Q: What does DFT (LDA) give for an antiparallel bilayer of CdI2-type ZnBr2 on SnS2 in AbC CbA stacking (site letters run upward, cations lowercase and anions uppercase, layers constrained to equal in-plane lattice constants) (remark: not checked against measurements)?
A: The energy relative to AbC AcB stacking is 55.37 meV per unit cell, the interlayer spacing between the facing atomic planes is 3.713 Å and the electrostatic potential step (vacuum above minus below) is 26.5 mV.

Task: estimate the HSE06-D3(BJ) on r²SCAN+rVV10 geometries result for an antiparallel bilayer of CdI2-type ZnCl2 in AbC CbA stacking (sites lettered from the bottom, anions in capitals) (remark: not checked against measurements; sensitive to the layer spacing, which this method didn't relax).
Answer: energy relative to AbC AcB stacking 50.81 meV per unit cell

Task: estimate the r²SCAN+rVV10 result for a SnSSe (Se-Sn-S from the bottom) on SnSe2 bilayer midway between AbC AcB and AbC BaC stacking (site letters run upward, cations lowercase and anions uppercase, layers constrained to equal in-plane lattice constants) (remark: not checked against measurements).
Answer: energy relative to AbC AcB stacking 20.24 meV per unit cell, interlayer spacing between the facing atomic planes 3.279 Å and electrostatic potential step (vacuum above minus below) -298.9 mV

Q: What does HSE06-D3(BJ) on r²SCAN+rVV10 geometries give for ZrSSe/ZrS2 heterobilayer (top/bottom) in AbC/BaC stacking, upper layer S-Zr-Se bottom to top (site letters run upward, cations lowercase and anions uppercase, layers constrained to equal in-plane lattice constants) (remark: not checked against measurements; sensitive to the layer spacing, which this method didn't relax)?
A: The energy relative to AbC AcB stacking is -0.84 meV per unit cell.

Q: What does DFT (LDA) give for an AbC BaC-stacked antiparallel heterobilayer of CdCl2 on SnSe2 (site letters run upward, cations lowercase and anions uppercase, layers constrained to equal in-plane lattice constants) (remark: not checked against measurements)?
A: The energy relative to AbC AcB stacking is 1.84 meV per unit cell, the interlayer spacing between the facing atomic planes is 2.941 Å, the electrostatic potential step (vacuum above minus below) is 98.8 mV, the interlayer shear mode of rigid layers is 15.6 cm-1 and the interlayer breathing mode of rigid layers is 28.9 cm-1.

Task: estimate the optB86b-vdW result for an antiparallel bilayer of CdI2-type ZnBr2 on ZrSe2 midway between AbC AcB and AbC BaC stacking (site letters run upward, cations lowercase and anions uppercase, layers constrained to equal in-plane lattice constants) (remark: not checked against measurements; sensitive to the choice of valence shells).
Answer: energy relative to AbC AcB stacking 18.07 meV per unit cell and interlayer spacing between the facing atomic planes 3.271 Å

Task: estimate the rev-vdW-DF2 result for an antiparallel bilayer of CdBr2 midway between AbC AcB and AbC BaC stacking (sites lettered from the bottom, anions in capitals) (remark: not checked against measurements; sensitive to the choice of valence shells).
Answer: energy relative to AbC AcB stacking 13.50 meV per unit cell and interlayer spacing between the facing atomic planes 3.265 Å

Q: What does optB86b-vdW give for antiparallel bilayer MgI2 halfway between the AbC AcB and AbC BaC stackings (stacking notation starts at the bottom, capitals mark anions) (remark: not checked against measurements; sensitive to the choice of valence shells)?
A: The energy relative to AbC AcB stacking is 15.08 meV per unit cell and the interlayer spacing between the facing atomic planes is 3.634 Å.

Task: estimate the optB86b-vdW result for ZrSSe/SnS2 heterobilayer (top/bottom) in AbC/BaC stacking, upper layer Se-Zr-S bottom to top (site letters run upward, cations lowercase and anions uppercase, layers constrained to equal in-plane lattice constants) (remark: not checked against measurements; sensitive to the choice of valence shells).
Answer: energy relative to AbC AcB stacking -10.19 meV per unit cell and interlayer spacing between the facing atomic planes 2.978 Å

Task: estimate the HSE06-D3(BJ) on r²SCAN+rVV10 geometries result for a bilayer of PtSSe (Se-Pt-S from the bottom) on SnS2 in AbC CbA stacking (sites lettered from the bottom, anions in capitals, strained to a common lattice) (remark: not checked against measurements; sensitive to the layer spacing, which this method didn't relax).
Answer: energy relative to AbC AcB stacking 127.83 meV per unit cell